Computed values

formula, symmetry, system, functional, remark, result
trigonal AuAg5, "P-3m1, #164", "Cd substitutional on Ag (site 2 of 3), substitution level 1/20", PBEsol, -, "lattice parameter along the a axis 2.877 angstrom; c 14.08 angstrom; ⟨dNN⟩ (dopant site, 12-fold coordination) 2.886 angstrom; lattice volume change on a per-atom basis 0.647 %"
rhombohedral CdCl2, "R-3m, #166", "ultrathin sheet, 2L", r2SCAN, -, VBM depth below vacuum 8.38 eV
Ga6N2As3Sb, Cm, -, PBE, -, DOS near EF (about ±0.4 eV) 0.127 states/eV per atom
trigonal Al3P2As, "P3m1, #156", "Ga substitutional on Al (next to 4 P), substitution level 1/12", PBE, doubtful: it includes the strain energy of another functional's geometry, substitution energy E_sub 0.48 eV